With PBE, we obtain for WVO5 (#107) an E_form of -2.12 eV per atom. With r2SCAN, we obtain for ZnMg2Se2S (#36) an E_form of -1.31 eV per atom. Calculations on Si3C2Ge (#156) with PBE yield an E_form of 0.20 eV per atom. With PBEsol, we obtain for Li2SnO3 (C2/c) (remark: doubtful: it includes the strain energy of another functional's geometry) an E_form of -1.99 eV per atom. With MACE-MPA-0 (machine-learned potential), we obtain for OsNbO4 (#65) an E_form of -1.79 eV per atom. Calculations on SiGe (#25) with r2SCAN+rVV10 yield an E_form of 0.02 eV per atom. With PBE+D3(BJ), we obtain for TiPI (#156) an E_form of -0.72 eV per atom. Calculations on Hf5PbBa4O15 (#123) with rSCAN (remark: doubtful: it includes the strain energy of another functional's geometry) yield an E_form of -3.55 eV per atom. Calculations on Cu2SSe (P4mm) with r2SCAN (remark: doubtful: it includes the strain energy of another functional's geometry) yield an E_form of -0.12 eV per atom. Calculations on epsilon-titanium(II) oxide with SCAN (remark: doubtful: it includes the strain energy of another functional's geometry) yield an E_form of -2.86 eV per atom. Experimentally, TiO (phase not stated) has a formation enthalpy of -519.7 kJ/mol (298 K). With r2SCAN+rVV10, we obtain for Nb2Ta8Si5 (#12) an E_form of -0.01 eV per atom. With PBEsol, we obtain for In2Ag (#12) an E_form of 0.00 eV per atom. Calculations on PbB2GeO6 (#148) with PBEsol yield an E_form of -2.01 eV per atom. With PBE, we obtain for AlGaIn2Se6 (#187) an E_form of -0.47 eV per atom. With PBE, we obtain for Ge2BiSbTe5 (#1) (P1 order with 67% unlike pairs) an E_form of -0.10 eV per atom. Calculations on W4Se5Te3 (Cm) with optB88-vdW yield an E_form of -0.34 eV per atom. Calculations on OsMgCa2O6 (#225) with MACE-MPA-0 (machine-learned potential) yield an E_form of -2.29 eV per atom. With r2SCAN, we obtain for Al2YLaO6 (#44) an E_form of -3.60 eV per atom. Calculations on GaIn3Li4Se8 (#160) with PBE yield an E_form of -0.81 eV per atom. With PET-MAD-S 1.6 (machine-learned potential), we obtain for PdTe2 (Pa-3) (remark: doubtful: it includes the strain energy of another functional's geometry) an E_form of -0.28 eV per atom. Experimentally, PdTe2 (P-3m1) has a formation enthalpy of -75.75 kJ/mol (298.15 K, solution calorimetry). Calculations on Ti5Mo2C3N4 (Imm2) with vdW-DF-cx (remark: doubtful: it includes the strain energy of another functional's geometry) yield an E_form of -1.38 eV per atom. With PBE, we obtain for Sn2NiPtZr2 (#160) an E_form of -0.84 eV per atom. With rev-vdW-DF2, we obtain for tungsten triselenide (#130) an E_form of 0.00 eV per atom. With PET-OMat-S (machine-learned potential), we obtain for VSc7 (#187) an E_form of 0.12 eV per atom.